Calculated properties

PET-MAD-S 1.6 (machine-learned potential) gives ZrAu3 in P63/mmc a C11 of 120.3 GPa, a C12 of 125.0 GPa, a C13 of 95.96 GPa, a C33 of 228.8 GPa and a C44 of 47.48 GPa.